Computed values

rev-vdW-DF2 predicts that interstitial hydrogen just below the silicon-terminated (021) surface of ZrSi2 (axes c < a < b, the most weakly bound atom of an adsorbed layer of 9.8 H atoms/nm² (6 per cell), with the others left on the surface, most stable site up to 2.58 Å deep) has a wavenumber ν̃ of the lowest of three localised hydrogen vibrations in a static lattice of 596 cm^-1, a H vib. freq. (fixed host, 2nd highest of 3 modes) of 832 cm^-1 and a highest of the three H normal-mode frequencies in a rigid host of 1305 cm^-1.

rev-vdW-DF2 gives subsurface interstitial H beneath the ferromagnetic Ni(111) surface (the most weakly bound atom of an adsorbed layer of 14.7 H atoms/nm² (7 per cell), with the others left on the surface, most stable site 2.15 to 4.3 Å deep) a wavenumber ν̃ of the lowest of three localised hydrogen vibrations in a static lattice of 791 cm^-1, a H vib. freq. (fixed host, 2nd highest of 3 modes) of 809 cm^-1 and a highest of the three H normal-mode frequencies in a rigid host of 825 cm^-1.

rev-vdW-DF2 predicts that the transition state for diffusion of H into the Si-terminated hexagonal MoSi2(10-11) surface (the most weakly bound atom of an adsorbed layer of 9.8 H atoms/nm² (7 per cell), with the others left on the surface, between its most stable site on the surface and that up to 2.15 Å deep) has a lower of the two H vibrational frequencies perpendicular to the path (host atoms fixed) of 1050 cm^-1 and an upper transverse-mode frequency of hydrogen in the rigid-lattice approximation of 1547 cm^-1.